* (101) surface of α-cristobalite SiO2 with a single-silanol density of 4.9 nm⁻², etch step (*NH)Si(CH3)3 + HCl(g) → *NH2 + SiCl(CH3)3(g) (HCl breaking the last Si-N back bond), 1.63 nm² supercell: transition-state theory on HSE06-D3(BJ)//r2SCAN+rVV10 with a ωB97M-V cluster correction (remark: r2SCAN+rVV10 missed its lab check on barriers; a higher saddle may lie on the way; the saddle covers only a later part of the step) log10 of the reaction rate per free site in s⁻¹ from the gas phase at 1 Torr and 250 °C -2.1, log10 of the reaction rate per free site in s⁻¹ from the gas phase at 1 Torr and 600 °C -0.6, log10 of the rate constant in s⁻¹ for reaction from the adsorbed state at 25 °C -5.8, log10 of the rate constant in s⁻¹ for reaction from the adsorbed state at 250 °C 2.1, log10 of the rate constant in s⁻¹ for reaction from the adsorbed state at 600 °C 6.4
* H-terminated Ge(111), reaction GeH3SiH3(g) + H* → SiH3* + GeH4(g) (exchange with a surface group; the two bonds swap partners) at a surface Ge atom, surface cell area 1.25 nm²: transition-state theory on RPBE//r2SCAN+rVV10 (remark: not checked against measurements) log10 of the reaction rate per free site in s⁻¹ from the gas at 1 Torr and 300 °C -18.4, log10 of the reaction rate per free site in s⁻¹ from the gas at 1 Torr and 400 °C -15.3, log10 of the reaction rate per free site in s⁻¹ from the gas at 1 Torr and 500 °C -12.9